Zn2Cd3SeTe4 (space group Cm) by PBEsol -> conduction-band effective mass 0.06 mₑ
Zn₂Pt₂Sm (space group #123) by LDA -> magnetization M 1.15 μ_B/atom
AlCo₃Sc₂ (space group #194) by PBEsol (remark: without LO-TO splitting) -> maximum zone-center phonon frequency (no LO-TO splitting) 393 cm^-1
C₁₆H₆F₄N₂O₂ (space group #14), external pressure of 6 GPa by r2SCAN+D3(BJ)-ATM (remark: doubtful) -> harmonic mean of the directional hole effective masses 2.520 mₑ
rutile magnesium difluoride, (001) in-plane biaxial strain of -3%, no out-of-plane cell relaxation by PBEsol -> E_strain 17.00 meV atom⁻¹, avg. in-plane stress (+ = tension) -8.053 GPa
Co₈Nb (space group #139) by PBEsol (remark: doubtful) -> mean density of states in a window of roughly ±0.2 eV centred on EF 1.103 states/eV per atom
ZnHg₃Se₃Te (space group #25) by MACE-MPA-0 (machine-learned potential) -> isotropic shear modulus μ (Hill approximation) 14.54 GPa, VRH-averaged elastic modulus E 38.98 GPa, VRH Poisson's ratio 0.340, aggregate compressional wave velocity VP 2.933 km s⁻¹, transverse acoustic velocity vT in polycrystalline form 1.443 km s⁻¹, elastic Debye temperature θD 154.1 K
hexagonal trilithium antimonide, (0001) in-plane biaxial strain of +3.6%, no out-of-plane cell relaxation by GW (G0W0@PBEsol) -> theoretical band gap Eg 1.24 eV; vs expt.: unstrained Li3Sb (α, Na3As type, P63/mmc): band gap 1.0 eV (thermal gap, approximate)
ferrite (elemental iron) by r2SCAN -> magnetization M 2.63 μ_B/atom; vs expt.: saturation moment per atom 2.2 μB (bulk)
MoCo₄Ta₅ (space group #123) by PBEsol -> lowest zone-center optical phonon frequency (negative if imaginary) 36.32 cm^-1
Co₂FeTa₂ (space group #71) by r2SCAN -> magnetization M 0.59 μ_B/atom
Ni₃CoPtFe₅ (space group #99) by PBEsol -> mean density of states in a window of roughly ±0.2 eV centred on EF 0.860 states/eV per atom, near-EF spin polarization -49.26 %, largest local magnetic moment (spin contribution) 2.672 μB, magneto-crystalline anisotropy energy per atom (positive values indicate an easy axis) 0.323 meV atom⁻¹, E_MCA/V (easy axis positive) 4.540 MJ/m³, atomic orbital magnetic moment (most magnetic element) 0.059 μB